DFT results

When ordered LaW0.5Mo0.5N3 (space group Pmm2, #25) is calculated with r2SCAN+rVV10, the electronic density of states near the Fermi level (within about 0.2 eV) is 0.079 states/eV per atom.